Simulation summary

DFT-r2SCAN run on PtPdRhSb (space group P4/nmm) finished: hyperbolic window width = 0.00 eV, average interband dielectric loss factor ε″ over the 800–2500 nm band = 33
DFT-r2SCAN run on P2SeO7 (space group Pa-3) finished: volume per atom = 13.6 Å³/atom
r2SCAN+rVV10 run on C12H4CoS12 (space group P-1) finished: ⟨q_Bader⟩(Co) = 0.76 e, ⟨q_Bader⟩(C) = -0.29 e, ⟨q_Bader⟩(H) = 0.12 e, ⟨q_Bader⟩(S) = 0.18 e
r2SCAN shifted to the HSE06 gap run on MgSrRb2H6 (space group Fm-3m) finished: long-wavelength refractive index = 1.73, ion-clamped dielectric constant = 3.01, refractive index at 589 nm = 1.78, Abbe number (ν_d) = 22, direct-transition absorption onset at α = 1 × 10⁴ cm⁻¹ = 4.33 eV, calculated onset energy in excess of the band gap E_g = 0.39 eV